Computed values

Q: What does harmonic transition-state theory on optB88-vdW//rev-vdW-DF2 give for the dissociation of adsorbed HCOOH into adsorbed CHOH and O on Rh(211) with 1.7 preadsorbed Cp ligands per nm² (supercell area of 1.78 nm²) (remark: the same calculation in rev-vdW-DF2 missed its lab check on clean surfaces' barriers; the barrier may be too high, as the path starts above the reactants' lowest state; the search may have missed a lower arrangement of the layer; any barrier to entering the layer is left out)?
A: The log₁₀ of the reaction probability per gas-surface collision at 300 °C, without blocking by the layer is -5.5.

Task: estimate the harmonic transition-state theory on rev-vdW-DF2 result for the surface reaction Ru(acac)2(CO)2* -> Ru(acac)(CO)2* + acac* on the (0001) surface of Ru precovered with 4.4 C2H5 per nm² (1.59 nm² cell, acac: acetylacetonate) (remark: this method missed its lab check on clean surfaces' barriers; the layer rearranges into a higher form than its reference, and a lower one may exist; the search may have missed a lower arrangement of the layer; a lower path may have been missed; any barrier to entering the layer is left out; may be too fast, as any rise to the separated fragments isn't counted).
Answer: log₁₀ of the reaction probability per gas-surface collision at 300 °C, without blocking by the layer -8.9

Q: What does harmonic transition-state theory on r2SCAN+rVV10//rev-vdW-DF2 give for Mo(CH2CHCHCH2)3* → Mo(CH2CHCHCH2)2(CH2CHCCH2)* + H* on Mo(110) precovered with 9.1 CO/nm² (supercell area of 1.75 nm²) (remark: the same calculation in rev-vdW-DF2 missed its lab check on clean surfaces' barriers; any barrier to entering the layer is left out; may be too fast, as any rise to the separated fragments isn't counted)?
A: The log₁₀ of the reaction probability per gas-surface collision at 300 °C, without blocking by the layer is -0.7.

Q: What does harmonic transition-state theory on optB88-vdW//rev-vdW-DF2 give for the reaction Ni(CH2CHCH2)(Cp)* → Ni(CH2CHCH2)* + (Cp)* on Ni/Si-terminated NiSi(111) precovered with 2.6 N(CH3)2 per nm² (supercell area of 1.16 nm²) (remark: the same calculation in rev-vdW-DF2 missed its lab check on clean surfaces' barriers; the barrier may be too high, as the path starts above the reactants' lowest state; the layer rearranges into a higher form than its reference, and a lower one may exist; any barrier to entering the layer is left out; may be too fast, as any rise to the separated fragments isn't counted)?
A: The log₁₀ of the reaction probability per gas-surface collision at 300 °C, without blocking by the layer is -0.3.